First-principles data

We ran HSE06+BSE on CsClF6 in R-3 (-1.6% biaxial strain in the (0001) plane) and found that its lowest direct exciton binding energy is 2.853 eV and its energy of the lowest optically active exciton is 2.589 eV. We ran PET-OMAD-S (machine-learned potential) on B2 PdAl in Pm-3m and found that its cell volume per atom is 14.1 Å³/atom. When YAuS2 in P2/m is calculated with DFT-PBEsol, the ΔHf is -1.26 eV atom⁻¹. We ran optPBE-vdW on Li2NbAsO6 in R-3 and found that its me* is 0.74 m₀. We ran SevenNet-0+D3(BJ) (machine-learned potential) on Nb2YLaO8 in I-4, No. 82 (remark: doubtful: the cell is unstable against strain in DFT) and found that its C11 is 196.6 GPa, its C12 is 112.6 GPa, its C13 is 70.84 GPa, its C33 is 170.0 GPa and its C44 is 33.93 GPa. We ran DFT (r2SCAN) on silver aluminum diselenide (AgAlSe2) in P-4m2, No. 115 ((001) biaxial strain, ε = +1.2%) and found that its elastic strain energy is 1.414 meV atom⁻¹ and its average of the two in-plane principal stresses (tension taken as positive) is 0.779 GPa. We ran hybrid DFT (HSE06) on Na2KPOS3 in Cm, No. 8 ((001) biaxial strain, ε = +4.5%) and found that its computed band gap is 4.32 eV. We ran DFT (r2SCAN) on AlFe2 in P-3m1, No. 164 and found that its DOS near EF (about ±0.4 eV) is 0.380 states/eV per atom, its electron spin polarization in an energy window around EF is -14.71 % and its maximum atom-resolved spin moment is 2.558 μB. When Ir4Ni in R-3m (-3% biaxial strain in the (0001) plane, other dimensions held) is calculated with hybrid DFT (HSE06), the DOS near EF (about ±0.2 eV) is 0.693 states/eV per atom, the elastic strain energy is 75.61 meV atom⁻¹ and the average of the two in-plane principal stresses (tension taken as positive) is -33.05 GPa. When Al6Ga3ZrHf2 in Fmmm, No. 69 is calculated with hybrid DFT (HSE06), the ΔHf is -0.49 eV atom⁻¹. When CdCa2Se3 in Immm, No. 71 is calculated with vdW-DF3-opt2 (remark: doubtful: the gap is so narrow that the bands may be inverted), the hole effective mass (harmonic mean over directions) is 0.386 m₀. When CoIn4 in I4/m, No. 87 (same cell size and shape as Mg4Co) is calculated with DFT (r2SCAN), the mean nearest-neighbour (NN) spacing is 2.636 angstrom and the mean In-site bond distance (CN = 2) is 2.636 angstrom. When Zr3N2 in R3m, No. 160 is calculated with hybrid DFT (HSE06), the computed band gap is 0.00 eV. When IrTeCl in P3m1, No. 156 is calculated with r²SCAN+D3(BJ), the hole effective mass (harmonic mean over directions) is 1.003 m₀. When Sr2ZnO2I2 in C2/m is calculated with DFT (r2SCAN), the lattice parameter along the a axis is 11.71 angstrom, the unit cell dimension b is 4.189 angstrom, the length of lattice vector c is 8.477 angstrom, the D_calc is 4.980 g/cc, the mean nearest-neighbour (NN) spacing is 2.429 angstrom and the conventional unit-cell parameter β is 122.4 degrees. When CrV3Mo2Nb2C4 in I4mm, No. 107 is calculated with DFT-PBEsol, the B0 is 271 GPa.